uranic oxide (UO₃) (P2₁2₁2₁), (100) surface plane, film thickness 7.8 Å by MACE-MPA-0 (machine-learned potential) -> surface formation energy 0.6 J/m^2
D019 trinickel aluminide, neutral aluminum-on-nickel antisite (Al_Ni), periodic cell with 24 atoms by HSE12 (remark: doubtful) -> total magnetic moment per cell 8.178 Bohr magnetons
CoNb (Pnma), (010) surface plane, film thickness 4.0 Å by HSE06 (remark: doubtful: it includes the strain energy of another functional's geometry) -> surface formation energy 2.6 J/m^2
CuPS (Pnma), neutral native sulfur interstitial (Sᵢ), 24-atom cell, μi = μi(pure element) by r²SCAN -> E_form 1.7 eV
Sc3Zn7Ga2 (C2/m), (100) surface, 4.2 Å film by LDA (remark: doubtful) -> density of electronic states g(E) within roughly 0.2 eV on either side of the Fermi level 0.696 states/eV per atom
InIr₂Mg (Fm3̄m) by HSEsol -> density of electronic states g(E) within roughly 0.4 eV on either side of the Fermi level 0.235 states/eV per atom
Ni₂Zr₂GeSb (I4̄2d) by HSE06 (remark: doubtful: it includes the strain energy of another functional's geometry) -> ΔEf -0.8 eV atom⁻¹
KTaO3 (Pm-3m) by revTPSS -> median optical transition energy 5.983 eV
Mo₃TiSe₈ (P6̄m2), neutral native titanium interstitial (Tiᵢ), periodic cell with 36 atoms by LDA (remark: doubtful: the cells may differ in a second way, such as a distortion that only some of them made, so their differences needn't come from the stated change) -> density of electronic states g(E) within roughly 0.4 eV on either side of the Fermi level 0.386 states/eV per atom
GaNiIr₂ (Fm3̄m), substitutional ruthenium impurity at the iridium site (Ru_Ir), 1/16 substitution by MACE-MPA-0 (machine-learned potential) -> substitution energy E_sub 0.1 eV
CoThSb (F4̄3m), substitutional nickel impurity at the cobalt site (Ni_Co), 1/8 substitution by HSE06 -> calculated maximum gap around the Fermi energy 0.996 eV, calculated E_gap (HOMO-LUMO) 0.000 eV
Sr3YZn4 (P4/mmm), (110) surface, 7.9 Å film by r²SCAN (remark: doubtful) -> density of electronic states g(E) within roughly 0.2 eV on either side of the Fermi level 0.971 states/eV per atom